First-principles data

DFT-r2SCAN predicts that Mn5Al (C2/m) has a largest sphere-integrated spin magnetic moment of 3.72 Bohr magnetons.